| formula | space group | theory | remark | result | experimental value |
|---|---|---|---|---|---|
| trigonal AlSiSb | P-3m1, #164 | r2SCAN | - | ρ 3.691 g/cc; average nearest-neighbor distance 2.557 Å; lattice parameter a 4.181 Å; cell parameter along the c axis 10.51 Å; mean Si-site bond distance (CN = 4) 2.526 Å | - |
| monoclinic InSH | Pm, #6 | rev-vdW-DF2 | - | ρ 3.593 g/cc; average nearest-neighbor distance 1.944 Å; lattice parameter a 3.879 Å; cell parameter along the c axis 3.880 Å; ∠(a, c) of the conventional cell 119.9 degrees; mean In-site bond distance (CN = 4) 2.605 Å | - |
| Rh2CoPb | I4/mmm | PBEsol | - | ρ 13.14 g/cc; average nearest-neighbor distance 2.724 Å; lattice parameter a 4.038 Å; cell parameter along the c axis 7.313 Å; mean Pb-site bond distance (CN = 12) 2.768 Å | - |
| BiSb3Se3 | R-3m | r2SCAN+D3(BJ) | - | ρ 6.638 g/cc; average nearest-neighbor distance 2.869 Å; lattice parameter a 4.159 Å; cell parameter along the c axis 81.28 Å; Se-site bond distance averaged over the first neighbor shell 2.938 Å | - |
| cubic VRhTe | F-43m, #216 | PBEsol | - | ρ 8.376 g/cc; average nearest-neighbor distance 2.627 Å; lattice parameter a 6.066 Å; mean V-site bond distance (CN = 4) 2.627 Å | - |
| monoclinic BaZrSnO₅ | C2/c, #15 | r2SCAN | - | ρ 5.458 g/cc; average nearest-neighbor distance 2.063 Å; lattice parameter a 7.324 Å; b lattice parameter 9.885 Å; cell parameter along the c axis 7.806 Å; ∠(a, c) of the conventional cell 113.1 degrees | - |
| tetragonal potassium uranate | I4/mmm, #139 | r2SCAN | - | ρ 5.078 g/cc; average nearest-neighbor distance 2.212 Å; lattice parameter a 4.340 Å; cell parameter along the c axis 13.20 Å; mean K-site bond distance (CN = 9) 2.971 Å | a = 4.335, c = 13.13 Å (α) |
| tetragonal HfPd | P4/nmm, #129 | r2SCAN | - | ρ 13.02 g/cc; average nearest-neighbor distance 2.749 Å; lattice parameter a 3.402 Å; cell parameter along the c axis 6.279 Å; mean Hf-site bond distance (CN = 14) 3.098 Å | - |
| orthorhombic Ag₃AlS₄ | Pmm2, #25 | r2SCAN | - | ρ 4.567 g/cc; average nearest-neighbor distance 2.346 Å | - |
| cubic vanadium ditelluride | Pa-3, #205 | r2SCAN+rVV10 | - | ρ 6.603 g/cc; average nearest-neighbor distance 2.807 Å; lattice parameter a 6.753 Å; shortest interatomic distance involving V 2.811 Å | - |
| tetragonal RuCoIr₆ | P4/mmm, #123 | PBEsol | - | ρ 20.15 g/cc; average nearest-neighbor distance 2.667 Å; lattice parameter a 3.782 Å; cell parameter along the c axis 7.565 Å; mean Co-site bond distance (CN = 12) 2.667 Å | - |
| orthorhombic CsAgPdSe₂ | Imm2, #44 | HSE06 | - | ρ 5.499 g/cc; average nearest-neighbor distance 2.751 Å; lattice parameter a 3.791 Å; b lattice parameter 8.068 Å; cell parameter along the c axis 9.974 Å; mean Ag-site bond distance (CN = 17) 3.956 Å | - |
| monoclinic TiMo₃W₂PtIr | Pm, #6 | r2SCAN | - | ρ 14.64 g/cc; average nearest-neighbor distance 2.536 Å; lattice parameter a 4.986 Å; b lattice parameter 4.963 Å; cell parameter along the c axis 5.001 Å; ∠(a, c) of the conventional cell 90.02 degrees | - |
| orthorhombic In₂BNAs₂ | Imm2, #44 | r2SCAN | - | ρ 5.601 g/cc; average nearest-neighbor distance 2.173 Å; lattice parameter a 2.728 Å; b lattice parameter 3.862 Å; cell parameter along the c axis 22.75 Å; mean N-site bond distance (CN = 2) 1.504 Å | - |
| tetragonal BaSrHgGe | P4/nmm, #129 | r2SCAN | - | ρ 6.428 g/cc; average nearest-neighbor distance 3.426 Å | - |
| WCu8 | I4/mmm | r2SCAN | - | ρ 10.55 g/cc; average nearest-neighbor distance 2.470 Å; lattice parameter a 9.052 Å; cell parameter along the c axis 2.660 Å; mean Cu-site bond distance (CN = 8) 2.508 Å | - |
| GeO2 | P21/c | PBEsol | - | ρ 4.084 g/cc; average nearest-neighbor distance 1.746 Å; lattice parameter a 9.111 Å; b lattice parameter 8.198 Å; cell parameter along the c axis 9.115 Å; ∠(a, c) of the conventional cell 91.40 degrees | GeO2 (phase not stated): density 4.28 g/cm³ |
| K2FeFCl4 | P4/mmm | r2SCAN | not the ground state | ρ 2.402 g/cc; average nearest-neighbor distance 2.491 Å; lattice parameter a 7.149 Å; cell parameter along the c axis 3.988 Å; mean Fe-site bond distance (CN = 2) 1.994 Å | - |
| orthorhombic Mg₃ScTe₄ | Cmmm, #65 | PBEsol | - | ρ 5.068 g/cc; average nearest-neighbor distance 2.948 Å; lattice parameter a 8.458 Å; b lattice parameter 11.85 Å; cell parameter along the c axis 4.109 Å; mean Sc-site bond distance (CN = 6) 2.949 Å | - |
| orthorhombic Ca₄Ir₂RuPtN₄ | Fmmm, #69 | r2SCAN | - | ρ 7.489 g/cc; average nearest-neighbor distance 2.097 Å; lattice parameter a 7.454 Å; b lattice parameter 7.526 Å; cell parameter along the c axis 14.18 Å; mean Ru-site bond distance (CN = 2) 1.816 Å | - |
| triclinic C₄₂H₂₄N₁₆Te₂ | P-1, #2 | r2SCAN+D3(BJ) | - | ρ 1.672 g/cc; average nearest-neighbor distance 1.194 Å; lattice parameter a 6.890 Å; mean Te-site bond distance (CN = 2) 1.657 Å | - |
| tetragonal Rb₃MnO₄ | I-42m, #121 | HSE06 | - | ρ 3.685 g/cc; average nearest-neighbor distance 2.122 Å; lattice parameter a 6.798 Å; cell parameter along the c axis 7.320 Å; mean Rb-site bond distance (CN = 4) 2.841 Å | - |
| orthorhombic Zn₂CdSe₃ | Cmc2₁, #36 | r2SCAN | - | ρ 5.387 g/cc; average nearest-neighbor distance 2.489 Å; lattice parameter a 12.34 Å; b lattice parameter 7.132 Å; cell parameter along the c axis 6.727 Å; mean Se-site bond distance (CN = 4) 2.525 Å | - |
| monoclinic La₂Hf₂SiO₉ | C2/m, #12 | r2SCAN | - | ρ 7.043 g/cc; average nearest-neighbor distance 1.923 Å; lattice parameter a 17.41 Å; b lattice parameter 6.049 Å; cell parameter along the c axis 7.769 Å; ∠(a, c) of the conventional cell 111.5 degrees | - |